First-principles data

Compound & Symmetry & System & Functional & Result \\
\hline
CaCl4K2 & C2/m & ε_biax = +1% in the (010) plane & PBEsol & wavenumber of the lowest-lying optical phonon at the Brillouin zone centre (negative if imaginary) 70.83 1/cm; orientationally averaged electronic relative permittivity εr,∞ 2.611; long-wavelength index of refraction (isotropic average) 1.616 \\
O6Sn2Zr & P-31m & cell parameters taken from ZrGe2O6 & LDA & wavenumber of the lowest-lying optical phonon at the Brillouin zone centre (negative if imaginary) 54.33 1/cm \\
CsTiO6Cl & P312 & - & r2SCAN & wavenumber of the lowest-lying optical phonon at the Brillouin zone centre (negative if imaginary) 59.11 1/cm; orientationally averaged electronic relative permittivity εr,∞ 3.610; long-wavelength index of refraction (isotropic average) 1.900 \\
BiCuOTe & P4/nmm & +1.5% strain along the [100] axis, no transverse cell relaxation & PET-MAD-S 1.6 (machine-learned potential) & wavenumber of the lowest-lying optical phonon at the Brillouin zone centre (negative if imaginary) 30.28 1/cm \\
AlPd2Pt2 & C2/m & - & EAM (force field) & wavenumber of the lowest-lying optical phonon at the Brillouin zone centre (negative if imaginary) 97.68 1/cm \\
Ga2SeTe2 & Imm2 & ε_biax = +3% in the (001) plane, all other strains zero & PBEsol & wavenumber of the lowest-lying optical phonon at the Brillouin zone centre (negative if imaginary) 44.14 1/cm \\
As2K2Pt & Cmcm & cell parameters taken from K2PtP2 & PBEsol & wavenumber of the lowest-lying optical phonon at the Brillouin zone centre (negative if imaginary) 26.25 1/cm \\
Ca3CdO4 & Pmmm & -0.5% biaxial strain in the (001) plane & r2SCAN+D3(BJ)-ATM & wavenumber of the lowest-lying optical phonon at the Brillouin zone centre (negative if imaginary) 112.9 1/cm; orientationally averaged electronic relative permittivity εr,∞ 3.923; long-wavelength index of refraction (isotropic average) 1.981 \\